Simulation summary

Q: What does DFT (r2SCAN) give for SmRu3B2 (space group P6/mmm, #191)?
A: The heat of formation is -0.48 eV atom⁻¹.

Q: What does DFT (r2SCAN) give for Na6O(PO4)Cl (space group F-43m, #216)?
A: The heat of formation is -2.07 eV atom⁻¹.

Q: What does DFT (r2SCAN) give for NaCuMgS2 (space group P2/c, #13)?
A: The heat of formation is -1.09 eV atom⁻¹.

Q: What does DFT (r2SCAN) give for Nb3S5 (space group P1, #1)?
A: The heat of formation is -1.31 eV atom⁻¹.

Task: estimate the DFT (r2SCAN) result for Bi2PdZrO6 (space group C2, #5).
Answer: heat of formation -1.78 eV atom⁻¹

Task: estimate the DFT (r2SCAN) result for Eu2(SO4)3 (space group R-3c).
Answer: heat of formation -2.09 eV atom⁻¹

Q: What does DFT (r2SCAN) give for Li6CdF12 (space group R-3, #148)?
A: The heat of formation is -2.27 eV atom⁻¹.

Task: estimate the DFT (r2SCAN) result for Y2Sc2CSb2 (space group I4/mmm, #139).
Answer: heat of formation -1.10 eV atom⁻¹

Q: What does DFT (r2SCAN) give for MnGeO (space group Pmn2_1, #31)?
A: The heat of formation is -1.00 eV atom⁻¹.

Task: estimate the r2SCAN+rVV10 result for C16H13NO3S (space group P-1).
Answer: heat of formation -0.14 eV atom⁻¹

Q: What does DFT (r2SCAN) give for HfTa2Ga2 (space group P4/mbm, #127)?
A: The heat of formation is -0.38 eV atom⁻¹.

Task: estimate the r2SCAN+rVV10 result for NaTl2NpBr8 (space group P2/m, #10).
Answer: heat of formation -1.24 eV atom⁻¹